the intermetallic Cu₆Ga₅(601) surface (Cm, #8) was studied in r2SCAN meta-GGA, where its surface energy equals 0.78 J m-2. Mn2FeGa3 (P4/mmm) was studied in r2SCAN meta-GGA, where its enthalpy of formation equals -0.17 eV/atom. Within HSE06 hybrid DFT, strontium scandium ruthenium oxide (Sr₂ScRuO₆) (C2/m, #12) is found to have an enthalpy of formation of -2.59 eV/atom. Within r2SCAN meta-GGA, Hf₄CN₃ (R-3m, #166) is found to have a bulk modulus of 271 GPa. Within the RPA on formation and cohesion (on r²SCAN's orbitals), Zr3TiN4 (R-3m) is found to have a cohesive energy in the random-phase approximation of 6.99 eV/atom. intermetallic FeCo₃Al₂ (P-3m1, #164) (double counting: fixed, bands: r2scan, kelvin: 600) was studied in r²SCAN+DMFT at 600 K with a fixed double counting, where its percentage of magnetic-ion-derived states at the poorer edge of the DMFT gap E_g, reported as 0 if E_g is zero or set by a wide band equals 0.00 %. Within r2SCAN meta-GGA, La2MgTiO6 (P21/c) is found to have an enthalpy of formation of -3.58 eV/atom. the intermetallic ZrNiZn₄(021) surface (Cmcm, #63) (non-spin-polarized) was studied in r2SCAN meta-GGA, where its surface energy equals 1.51 J m-2. Within derived from r²SCAN and from the RPA on formation and cohesion (on r²SCAN's orbitals), zirconium iridium boride (Zr₂Ir₆B) (Fm-3m, #225) is found to have a RPA heat of formation per unit volume of 9.33 kJ/cm³. Within r²SCAN+rVV10, the NiAs-type cobalt arsenide(20-21) surface is found to have a surface energy of 1.43 J m-2. Within HSE06 hybrid DFT, brunogeierite (iron orthogermanate) is found to have a magnetic moment of 0.00 Bohr magnetons per atom. The (112) surface plane of lanthanum nickel germanide (La₂Ni₂Ge) (Immm, #71) (non-spin-polarized) was studied in r2SCAN meta-GGA, where its workfunction equals 2.96 eV.